Calculated properties

interstitial O near SiO$_{2}$-covered polar faces of Al$_{0.25}$Ga$_{0.75}$N, 0.5 Å into the amorphous SiO2 from interface 2, the N face, (000-1), of Al0.25Ga0.75N against SiO2, bonded to 1 Ga + 1 Si at charge +2, bonded to 1 Ga + 1 Si at charge -2
functional: HSE
remark: one site in one model; a metastable level; includes a wider rearrangement of the stack; an unsure charge correction; its depth differs with its charge; this method missed its lab check; includes rebonding
vertical CTL from q = -1 to q = -2 with respect to the Al$_{0.25}$Ga$_{0.75}$N VBM: 3.82 eV
energy gained by relaxing the defect in charge state -2 from the geometry of charge state -1: 2.80 eV
configuration-coordinate difference ΔQ between the -1 and -2 charge states: 14.6 amu^½ Å

Ga vacancy near the Si$_{3}$N$_{4}$/Al$_{0.25}$Ga$_{0.75}$N interface, polar faces, 0.7 Å deep in Al$_{0.25}$Ga$_{0.75}$N, measured from interface 1 (metal-polar (0001) face of Al$_{0.25}$Ga$_{0.75}$N against Si$_{3}$N$_{4}$), 4 N neighbours
functional: HSE
remark: one site in one model; a metastable level; includes a wider rearrangement of the stack; not converged with the cell's size; this method missed its lab check; includes rebonding
vertical CTL from q = +3 to q = +2 with respect to the Al$_{0.25}$Ga$_{0.75}$N VBM: 2.33 eV
energy gained by relaxing the defect in charge state +2 from the geometry of charge state +3: 1.23 eV
configuration-coordinate difference ΔQ between the +3 and +2 charge states: 8.4 amu^½ Å